DFT results

O7Sc2Ti2 (C2/m) / DFT (r2SCAN) / ε(0): 15.1
Ba2Fe2N3 (Cmce) / DFT (r2SCAN) / net magnetic moment μ: 0.00 μB/atom
Au2Ga2Sr (P4/nmm) / PBEsol with spin–orbit coupling / ħω_ph at 50% of cumulative ρ(77 K): 4.7 meV
F6MgW (R-3) / r2SCAN+U / theoretical band gap Eg: 2.34 eV
Ag2AlGaO4 (P-3m1) / DFT (r2SCAN) / average vibrational frequency of the silver atoms: 132 cm^-1 / average vibrational frequency of the gallium atoms: 244 cm^-1 / average vibrational frequency of the aluminum atoms: 396 cm^-1 / average vibrational frequency of the oxygen atoms: 486 cm^-1
BaFe2Se4 (I4/m) / DFT (r2SCAN) / formation energy per atom: -1.02 eV/atom
In3PS3 (Pmn21) / r2SCAN+rVV10 and r2SCAN / highest electromechanical coupling k² in the thickness-shear mode: 8.0 % / maximum e31,f of a clamped film: 0.35 C/m² / highest piezoelectric harvester figure of merit: 1.5 GPa
BiGaS5Sr2 (Cmc21), temperature: 600 K / r2SCAN+rVV10 / frequency at 50% cumulative lattice thermal conductivity: 37 cm^-1 / frequency at 90% cumulative lattice thermal conductivity: 127 cm^-1